Nb0.233Ta0.767C [Fm-3m], random alloy by r²SCAN → energy of formation -0.68 eV per atom
monoclinic hafnium oxide [P2₁/c], potassium diffusing interstitially, +1 charge state by r²SCAN → migration barrier (along [0 1 0]) 2.23 eV, upper bound on the migration barrier (within the (-1 0 2) plane) 2.41 eV, upper bound on the migration barrier (in all three dimensions) 2.74 eV
strontium magnesium hydride (Sr₂MgH₆) [P-3m1], vacancy on the hydrogen sublattice by HSE06 → transition level above valence band (+1/0) 2.58 eV, transition level below conduction band (+1/0) 1.14 eV, transition level above valence band (0/-1) 3.13 eV, transition level below conduction band (0/-1) 0.59 eV
RbSbBrF₃ [P-1], (010) slab, terminated by F over Sb by r²SCAN → tensile surface stress averaged over directions 0.4 N/m
BaLa2PtO5 [P4/mbm], N on O's site, site 8k at 0.36 0.86 0.25 by HSE06 → transition level above valence band (+1/0) 0.94 eV, transition level below conduction band (+1/0) 2.73 eV, transition level above valence band (0/-1) 1.34 eV, transition level below conduction band (0/-1) 2.33 eV
LaV₂O₆(IO₃) [Pbcm], hydrogen interstitial by r²SCAN with HSE06 band edges (remark: further charges may be stable) → zero phonon line (hole capture at charge 0) 2.50 eV, relaxation energy (hole capture at charge 0) 0.80 eV, emission peak if radiative (hole capture at charge 0) 1.70 eV, emission width at 300 K (hole capture at charge 0) 0.63 eV
CoSn [P6/mmm], dilute Al solute by r²SCAN (remark: it replaces Sn; with a chemical potential of 0.0 eV for the replaced atom) → heat of solution from its element -0.69 eV
C₂₄H₂₂Na₂O₁₂P₄ [P-1], (110) slab, terminated by H (out of H₃C₂PO) over 2 O, HO, a half layer of H, a half layer of H, HC, P, H₂C₂PO (out of H₃C₂PO) and C by r²SCAN+rVV10 → surface energy 0.25 J/m²